Task: estimate the HSE06 result for Co3O14P4Sr (P21/c).
Answer: computed direct band gap 4.80 eV

Q: What does HSE06 give for Br6HgNpSn (P312)?
A: The computed direct band gap is 1.10 eV.

Q: What does HSE06 give for RbLi2BiCl6 (R-3)?
A: The computed direct band gap is 4.81 eV, the computed band gap with SOC is 3.87 eV and the computed smallest direct gap including spin–orbit coupling (SOC) is 3.89 eV.

Q: What does r2SCAN give for promethium(III) fluoride (I4/mmm) (remark: 4f levels left out)?
A: The computed direct band gap is 6.32 eV.

Q: What does HSE06 give for BaCoN (Pnma)?
A: The computed direct band gap is 0.90 eV.

Q: What does r2SCAN+U give for Tl-1212 Ba2Cu2O7TlY?
A: The computed direct band gap is 1.18 eV and the computed band gap with SOC is 1.11 eV.

Q: What does HSE06 give for Mg(VO)4(PO4)4 (P1)?
A: The computed direct band gap is 2.29 eV.

Q: What does HSE06 give for At2Gd2Ge (P-3m1)?
A: The computed direct band gap is 0.90 eV.

Q: What does HSE06 give for Br6K2RbU (R3)?
A: The computed direct band gap is 3.11 eV.

Q: What does HSE06 give for Se3Sn4Te (Pm)?
A: The computed direct band gap is 1.20 eV, the computed band gap with SOC is 0.76 eV and the computed smallest direct gap including spin–orbit coupling (SOC) is 1.11 eV.

Task: estimate the HSE06 result for cobalt sulfate (I-4).
Answer: computed direct band gap 5.32 eV

Q: What does HSE06 give for Br3IPbSn (Cmcm)?
A: The computed direct band gap is 2.43 eV, the computed band gap with SOC is 1.86 eV and the computed smallest direct gap including spin–orbit coupling (SOC) is 1.89 eV.

Task: estimate the HSE06 result for CsLiNpO3 (Cmcm).
Answer: computed direct band gap 2.93 eV

Q: What does r2SCAN+rVV10 give for BrHg3ITe2 (C2/m)?
A: The computed direct band gap is 1.55 eV and the computed band gap with SOC is 1.35 eV.

Q: What does r2SCAN give for C2F5O4RbSb2 (P212121)?
A: The computed direct band gap is 3.56 eV and the computed band gap with SOC is 3.51 eV.

Task: estimate the HSE06 result for BrO4TcY (C2/m).
Answer: computed direct band gap 1.54 eV

Task: estimate the r2SCAN+rVV10 result for Br6CeHg (P-31m).
Answer: computed direct band gap 1.23 eV and computed band gap with SOC 1.07 eV

Task: estimate the HSE06 result for ZrI2Cl (Amm2).
Answer: computed direct band gap 0.89 eV, computed band gap with SOC 0.74 eV and computed smallest direct gap including spin–orbit coupling (SOC) 0.87 eV

Task: estimate the r2SCAN+U result for K3V2Br2F5 (I4/mmm).
Answer: computed direct band gap 3.48 eV

Q: What does r2SCAN+rVV10 give for Ag2BaS2SiTe2 (Fmm2)?
A: The computed direct band gap is 1.21 eV and the computed band gap with SOC is 1.18 eV.

Q: What does r2SCAN give for AlH5Rb2 (P4/mmm)?
A: The computed direct band gap is 3.12 eV.

Task: estimate the HSE06 result for CdIn4P4Se (R3m).
Answer: computed direct band gap 1.25 eV and computed band gap with SOC 1.21 eV

Q: What does HSE06 give for EuH2I2Sr (P4mm)?
A: The computed direct band gap is 2.87 eV and the computed band gap with SOC is 2.48 eV.

Q: What does HSE06 give for Ag2BaF8 (I422)?
A: The computed direct band gap is 3.87 eV and the computed band gap with SOC is 3.74 eV.